DFT results

With r2SCAN, we obtain for Cu2PdSnSe4 (space group I-42m) a states at the Fermi level per eV per atom of its element (Cu 3d) of 0.41, a states at the Fermi level per eV per atom of its element (Pd 4d) of 1.48, a states at the Fermi level per eV per atom of its element (Sn 5s) of 0.046, a states at the Fermi level per eV per atom of its element (Sn 5p) of 0.14 and a states at the Fermi level per eV per atom of its element (Se 4p) of 0.68.
With r2SCAN+rVV10, we obtain for RbPTeSe3 (space group C2/m) a states at the Fermi level per eV per atom of its element (P 3p) of 0.019, a states at the Fermi level per eV per atom of its element (Te 5s) of 0.014, a states at the Fermi level per eV per atom of its element (Te 5p) of 0.89 and a states at the Fermi level per eV per atom of its element (Se 4p) of 0.28.
Calculations on Sc2Pd5Ge (space group No. 55) with r2SCAN yield a states at the Fermi level per eV per atom of its element (Sc 3d) of 0.56, a states at the Fermi level per eV per atom of its element (Pd 4d) of 0.29, a states at the Fermi level per eV per atom of its element (Ge 4s) of 0.12 and a states at the Fermi level per eV per atom of its element (Ge 4p) of 0.54.
With r2SCAN, we obtain for BaAg6P2 (space group No. 123) a states at the Fermi level per eV per atom of its element (Ba 5d) of 0.15, a states at the Fermi level per eV per atom of its element (Ag 4d) of 0.048 and a states at the Fermi level per eV per atom of its element (P 3p) of 0.42.